First-principles data

Task: estimate the DFT (r2SCAN) result for YbIrSi (space group Pnma).
Answer: Im ε$_{inter}$ at ħω = 0.5 eV 58, Im ε$_{inter}$ at ħω = 0.75 eV 38, Im ε$_{inter}$ at ħω = 1 eV 28, Im ε$_{inter}$ at ħω = 1.25 eV 23, Im ε$_{inter}$ at ħω = 1.5 eV 20 and Im ε$_{inter}$ at ħω = 2 eV 15

Q: What does DFT (r2SCAN) give for Mg$_{4}$Al$_{3}$ (space group C2/m)?
A: The Im ε$_{inter}$ at ħω = 3 eV is 5.1 and the Im ε$_{inter}$ at ħω = 5 eV is 1.0.

Task: estimate the DFT (r2SCAN) result for Sc$_{3}$OsC$_{4}$ (space group Immm).
Answer: Im ε$_{inter}$ at ħω = 0.5 eV 4.9, Im ε$_{inter}$ at ħω = 0.75 eV 6.1, Im ε$_{inter}$ at ħω = 1 eV 9.3, Im ε$_{inter}$ at ħω = 1.25 eV 12, Im ε$_{inter}$ at ħω = 1.5 eV 12 and Im ε$_{inter}$ at ħω = 2 eV 18

Task: estimate the DFT (r2SCAN) result for CaPdSb (space group Pnma).
Answer: Im ε$_{inter}$ at ħω = 3 eV 11 and Im ε$_{inter}$ at ħω = 5 eV 6.3

Q: What does DFT (r2SCAN) give for SrCaCu$_{3}$ (space group Cmcm)?
A: The Im ε$_{inter}$ at ħω = 3 eV is 6.0 and the Im ε$_{inter}$ at ħω = 5 eV is 2.8.

Task: estimate the DFT (r2SCAN) result for Y$_{2}$NiRhB$_{2}$N$_{2}$ (space group P-4m2).
Answer: Im ε$_{inter}$ at ħω = 0.5 eV 12, Im ε$_{inter}$ at ħω = 0.75 eV 24, Im ε$_{inter}$ at ħω = 1 eV 23, Im ε$_{inter}$ at ħω = 1.25 eV 14, Im ε$_{inter}$ at ħω = 1.5 eV 9.3 and Im ε$_{inter}$ at ħω = 2 eV 6.9

Q: What does DFT (r2SCAN) give for BaInSn (space group P6$_{3}$/mmc)?
A: The Im ε$_{inter}$ at ħω = 0.5 eV is 4.5, the Im ε$_{inter}$ at ħω = 0.75 eV is 11, the Im ε$_{inter}$ at ħω = 1 eV is 25, the Im ε$_{inter}$ at ħω = 1.25 eV is 23, the Im ε$_{inter}$ at ħω = 1.5 eV is 23 and the Im ε$_{inter}$ at ħω = 2 eV is 24.

Q: What does DFT (r2SCAN) give for HoCuPb (space group P63/mmc)?
A: The Im ε$_{inter}$ at ħω = 3 eV is 13 and the Im ε$_{inter}$ at ħω = 5 eV is 9.4.

Task: estimate the DFT (r2SCAN) result for MgAgIn$_{2}$ (space group I4/mmm).
Answer: Im ε$_{inter}$ at ħω = 0.5 eV 141, Im ε$_{inter}$ at ħω = 0.75 eV 81, Im ε$_{inter}$ at ħω = 1 eV 57, Im ε$_{inter}$ at ħω = 1.25 eV 45, Im ε$_{inter}$ at ħω = 1.5 eV 33 and Im ε$_{inter}$ at ħω = 2 eV 18

Q: What does r²SCAN+rVV10 give for AgCuGe$_{2}$Te$_{4}$ (space group Fmm2)?
A: The Im ε$_{inter}$ at ħω = 0.5 eV is 6.8, the Im ε$_{inter}$ at ħω = 0.75 eV is 6.0, the Im ε$_{inter}$ at ħω = 1 eV is 7.2, the Im ε$_{inter}$ at ħω = 1.25 eV is 8.0, the Im ε$_{inter}$ at ħω = 1.5 eV is 7.4 and the Im ε$_{inter}$ at ħω = 2 eV is 6.1.

Task: estimate the DFT (r2SCAN) result for Zr$_{5}$Ru$_{6}$Sn (space group Immm).
Answer: Im ε$_{inter}$ at ħω = 3 eV 23 and Im ε$_{inter}$ at ħω = 5 eV 16

Q: What does DFT (r2SCAN) give for Cu$_{2}$GeS$_{3}$ (space group Imm2)?
A: The Im ε$_{inter}$ at ħω = 0.5 eV is 3.0, the Im ε$_{inter}$ at ħω = 0.75 eV is 4.7, the Im ε$_{inter}$ at ħω = 1 eV is 5.9, the Im ε$_{inter}$ at ħω = 1.25 eV is 5.7, the Im ε$_{inter}$ at ħω = 1.5 eV is 4.6 and the Im ε$_{inter}$ at ħω = 2 eV is 5.2.